Simulation summary

With HSE06, we obtain for neutral argon at an interstitial site in trigonal Au-Ag compound AuAg (#164) (36-atom cell, Au-rich) (remark: doubtful: it includes the strain energy of another functional's geometry) a formation enthalpy of 7.40 eV.
Calculations on neutral hafnium on the niobium site in tetragonal Nb₂Hf₂CN₃ (#123) (32-atom cell, from the pure elements) with PBEsol yield a formation enthalpy of -1.34 eV.
Calculations on a neutral missing yttrium atom in tetragonal Sr-Y-Ga compound SrYGa (#129) (24-atom cell, from the pure elements) with HSE06 (remark: doubtful: it includes the strain energy of another functional's geometry) yield a formation enthalpy of 2.66 eV.
Calculations on neutral molybdenum on the tellurium site (site 2 of 4) in monoclinic Mo₃TaS₄Te₄ (#6) (24-atom cell, from the pure elements) with vdW-DF2 (remark: doubtful: it includes the strain energy of another functional's geometry) yield a formation enthalpy of 2.09 eV.
With PET-OMat-S (machine-learned potential), we obtain for neutral hafnium on the titanium site in monoclinic hafnium niobium titanium carbide Hf₃NbTi₂C₆ (#12) (24-atom cell, from the pure elements) a formation enthalpy of -0.25 eV.
With r²SCAN+rVV10, we obtain for a neutral Sn vacancy in Ti5In2Sn (I4/mmm) (40-atom cell, from the pure elements) a formation enthalpy of 4.87 eV.
Calculations on neutral gallium on the copper site (8-fold site) in tetragonal La-Cu-Ga compound LaCu₃Ga₄ (#123) (32-atom cell, from the pure elements) with SevenNet-l3i5 (machine-learned potential) yield a formation enthalpy of 0.41 eV.
Calculations on neutral tellurium on the bismuth site (6-fold site) in triclinic Bi₂Te₂S (#2) (30-atom cell, from the pure elements) with BEEF-vdW (remark: doubtful: it includes the strain energy of another functional's geometry) yield a formation enthalpy of 0.71 eV.
Calculations on a neutral missing sulfur atom (site 2 of 4) in monoclinic HgCdSSe (#8) (32-atom cell, from the pure elements) with r²SCAN+SOC (remark: doubtful: it includes the strain energy of another functional's geometry) yield a formation enthalpy of 1.74 eV.
With PBEsol, we obtain for a neutral native aluminum interstitial in orthorhombic gallium aluminum arsenide Ga₂Al₅As₇ (#44) (28-atom cell, from the pure elements) a formation enthalpy of 2.72 eV.
Calculations on a neutral Hf vacancy in HfTiN2 (R-3m) (28-atom cell, from the pure elements) with MACE-MPA-0 (machine-learned potential) yield a formation enthalpy of 2.44 eV.
Calculations on a neutral Cl vacancy (2-fold site) in KMgCl3 (P4/mbm) (40-atom cell, from the pure elements) with LDA (remark: doubtful: it includes the strain energy of another functional's geometry) yield a formation enthalpy of 5.07 eV.
Calculations on neutral yttrium on the tin site in hexagonal La-Y-Sn compound La₃Y₂Sn₃ (#193) (32-atom cell, from the pure elements) with PBEsol yield a formation enthalpy of 2.56 eV.
Calculations on a neutral H interstitial in VW2B2 (P4/mbm) (30-atom cell, from the pure elements) with r²SCAN+SOC yield a formation enthalpy of 0.96 eV.
Calculations on a neutral missing nickel atom in orthorhombic Ir-Ni compound Ir₃Ni (#47) (32-atom cell, Ir-rich) with r²SCAN+SOC (remark: doubtful: it includes the strain energy of another functional's geometry) yield a formation enthalpy of 1.50 eV.
Calculations on a neutral missing oxygen atom (next to 2 Ge and 1 Si) in tetragonal GeSiO₄ (#109) (48-atom cell, from the pure elements) with PBEsol yield a formation enthalpy of 4.99 eV.